{"formula": "BaSr2CaPd", "sg": "P4/mmm", "xc": "r2SCAN meta-GGA", "heat of formation [eV/atom]": -0.3}
{"formula": "tetragonal InRhMg", "sg": "P42/mmc", "xc": "r2SCAN meta-GGA", "heat of formation [eV/atom]": -0.5}
{"formula": "La2YMg3Ir2Pt", "sg": "Amm2", "xc": "r2SCAN meta-GGA", "heat of formation [eV/atom]": -0.8}
{"formula": "rhombohedral TiCr2ZnO6", "sg": "R3", "xc": "r2SCAN+U", "heat of formation [eV/atom]": -2.5}
{"formula": "hexagonal Al2Ir3Sr", "sg": "P6/mmm", "xc": "r2SCAN meta-GGA", "heat of formation [eV/atom]": -0.7}
{"formula": "monoclinic C10H24N2NiO6", "sg": "C2", "xc": "r2SCAN+rVV10", "heat of formation [eV/atom]": -0.5}
{"formula": "hexagonal Bi5TiLa3", "sg": "P63/mcm", "xc": "r2SCAN+rVV10", "heat of formation [eV/atom]": -1.0}
{"formula": "K2YP2S7", "sg": "C2", "xc": "r2SCAN+rVV10", "heat of formation [eV/atom]": -1.2}
{"formula": "Ti4AuPN2", "sg": "P-6m2", "xc": "r2SCAN meta-GGA", "heat of formation [eV/atom]": -1.4}
{"formula": "Sc4GeAs2S", "sg": "P2/m", "xc": "r2SCAN meta-GGA", "heat of formation [eV/atom]": -1.6}
{"formula": "Ba2ICl3", "sg": "P-4m2", "xc": "r2SCAN+rVV10", "heat of formation [eV/atom]": -2.7}
{"formula": "monoclinic PuLa2SrAs4", "sg": "P2/m", "xc": "r2SCAN+rVV10", "heat of formation [eV/atom]": -1.5}